{"formula": "Cu2ZnTiS4", "sg": "I-42m", "xc": "GGA-PBEsol", "E_form [eV per atom]": -0.8}
{"formula": "ordered Sc0.5In0.25Al0.25N", "sg": "P3m1", "xc": "GGA-PBEsol", "static dielectric constant": 13}
{"formula": "ScGeNO2", "sg": "Imma", "xc": "BLYP", "theoretical band gap [eV]": 1.1}
{"formula": "SrCa2LaNi", "sg": "P4/mmm", "case": "-1.5% biaxial strain in the (100) plane", "xc": "HSE06", "average DOS within approximately ±0.2 eV of the Fermi level [states/eV per atom]": 0.542, "elastic strain energy [meV atom⁻¹]": 3.596, "mean in-plane stress (negative in compression) [GPa]": -1.063}
{"formula": "SrAgAl6", "sg": "P4/mmm", "xc": "r²SCAN", "average DOS within approximately ±0.2 eV of the Fermi level [states/eV per atom]": 0.269}
{"formula": "CdSnO3", "sg": "R-3c", "xc": "GGA-PBEsol", "lowest ω_opt(Γ) (< 0 if imaginary) [cm⁻¹]": -85.28}
{"formula": "CdI2-type SiS2", "xc": "LDA (VWN)", "theoretical band gap [eV]": 1.2}
{"formula": "PbRuTeO6", "sg": "P312", "case": "at 10 GPa", "xc": "HSE06", "remark": "without LO-TO splitting", "top zone-centre optical mode [cm⁻¹]": 718}
{"formula": "WIr2Cu", "sg": "I4/mmm", "xc": "r²SCAN", "cell volume per atom [A^3/atom]": 14}
{"formula": "BaCaTiSnO6", "sg": "F-43m", "xc": "r²SCAN", "remark": "doubtful", "harmonic mean of the directional hole effective masses [m₀]": 1.137}
{"formula": "ordered TiPtS3Te0.5Se0.5", "sg": "Cm", "xc": "GGA-PBEsol", "remark": "doubtful: it includes the strain energy of another functional's geometry", "E_form [eV per atom]": -0.9}
{"formula": "Nb5Ga", "sg": "P2/m", "xc": "optB88-vdW", "E_form [eV per atom]": -0.1}